alpha-V2O5 (Pmmn), N substituting for O (1-fold site), 10% N by PBE+D3(BJ) (remark: doubtful) → maximum spin magnetic moment on a single atom 0.520 μB
orthorhombic CrTaO4 (Pmn2_1), (100) face, 9.1 Å film by HSE06 → maximum spin magnetic moment on a single atom 2.383 μB
tetragonal SnF4 (I4/mmm), O-for-F substitution (O_F) (1-fold site), under +0.8% of biaxial strain in the (001) plane, 25% O by HSE06+D3(BJ) (remark: doubtful: differences from other cells or methods may come from unequal k-meshes, smearings or other settings) → maximum spin magnetic moment on a single atom 0.831 μB
rhombohedral FeNiHf2O6 (R3) by GGA-PBEsol → maximum spin magnetic moment on a single atom 3.663 μB